Task: estimate the r2SCAN+rVV10 result for ethylene glycol (C2H6O2).
Answer: theoretical lowest direct bandgap 6.215 eV

Q: What does SCAN0 give for Kr [P63/mmc, hexagonal]?
A: The theoretical lowest direct bandgap is 9.785 eV.
As measured, Kr (solid, Fm-3m) has a band gap of 11.6 eV (single crystal).

Q: What does vdW-DF give for Ga2Al2NAs3 [P-4m2, tetragonal]?
A: The theoretical lowest direct bandgap is 0.616 eV.

Task: estimate the r2SCAN+rVV10 result for W3Se2Te4 [P3m1].
Answer: theoretical lowest direct bandgap 0.427 eV

Q: What does DFT (PBEsol) give for ZrGeSiN4 [Imma] (-0.5% biaxial strain in the (001) plane)?
A: The theoretical lowest direct bandgap is 0.406 eV.

Task: estimate the r2SCAN0 result for MgZn2SSe2 [P3m1, trigonal].
Answer: theoretical lowest direct bandgap 2.545 eV

Q: What does HSE06 hybrid DFT give for Sb3As5O14 [P-1, triclinic]?
A: The theoretical lowest direct bandgap is 3.578 eV.

Q: What does HSE06 hybrid DFT give for MgCd2HgS4 [I-42m, tetragonal] (under uniaxial strain of -0.8% in the [100] direction)?
A: The theoretical lowest direct bandgap is 2.228 eV, the median of the optical transition energies is 7.036 eV, the elastic strain energy is 0.180 meV per atom and the uniaxial stress (tension positive) is -0.229 GPa.

Task: estimate the DFT-LDA result for KMg4PAs2 [P4/mmm, tetragonal] (under 2 GPa pressure).
Answer: theoretical lowest direct bandgap 1.130 eV

Q: What does HSE06 hybrid DFT give for ScInSi2O7 [Imma, orthorhombic] (ε_biax = -3% in the (001) plane, all other strains zero)?
A: The theoretical lowest direct bandgap is 5.570 eV.

Task: estimate the TASK result for ordered GaP0.875Sb0.125 [I-42m, tetragonal] (fixed Ga8As7Sb cell).
Answer: theoretical lowest direct bandgap 1.655 eV

Task: estimate the DFT-LDA result for Pb2AlNbO6 [Fm-3m] (+2.4% uniaxial strain along [110]).
Answer: theoretical lowest direct bandgap 2.310 eV

Task: estimate the DD-r2SCANH result for WS3 [Pbcn, orthorhombic] (under 0.5 GPa pressure).
Answer: theoretical lowest direct bandgap 1.287 eV

Q: What does DD-r2SCANH give for C2H6Br2SSe [P21/c, monoclinic] (under 1.5 GPa pressure)?
A: The theoretical lowest direct bandgap is 4.083 eV.

Task: estimate the r2SCAN+D3(BJ) result for SNF3 [Pnma] (at 4 GPa).
Answer: theoretical lowest direct bandgap 4.915 eV

Task: estimate the PBE0 result for SrBr2 [R-3m, rhombohedral].
Answer: theoretical lowest direct bandgap 6.161 eV

Q: What does TASK give for Ba3Ca2Nb4O15 [P3m1, trigonal] (fixed Ba3Sr2Nb4O15 cell)?
A: The theoretical lowest direct bandgap is 3.696 eV.

Task: estimate the SCAN+rVV10 result for Cs2NaNF6 [Fm-3m, cubic] (under 9 GPa pressure).
Answer: theoretical lowest direct bandgap 3.384 eV

Task: estimate the HSE06 hybrid DFT result for PbBeZn2Te4 [P3m1, trigonal].
Answer: theoretical lowest direct bandgap 1.848 eV and median of the optical transition energies 4.889 eV

Q: What does HSE06 hybrid DFT give for Si3Ge5 [R3m] (+3% biaxial strain in the (0001) plane)?
A: The theoretical lowest direct bandgap is 0.591 eV, the elastic strain energy is 23.04 meV per atom and the direction-averaged in-plane stress σip (positive for tension) is 5.455 GPa.

Task: estimate the DFT (PBEsol) result for Ge4SSe2Te [R3m, rhombohedral] (remark: doubtful: it relaxed to a cell whose proportions differ from the given one's by over 8%).
Answer: theoretical lowest direct bandgap 0.321 eV

Q: What does DFT-LDA give for BiSF [P63mc, hexagonal] (fixed BiSeF cell)?
A: The theoretical lowest direct bandgap is 1.898 eV.

Q: What does B3LYP give for CdTe?
A: The theoretical lowest direct bandgap is 1.766 eV.
In experiments on it, the band gap is 1.56 eV (zincblende, 300 K).

Task: estimate the r2SCAN meta-GGA result for Ga3Al2N4P [Cm].
Answer: theoretical lowest direct bandgap 0.914 eV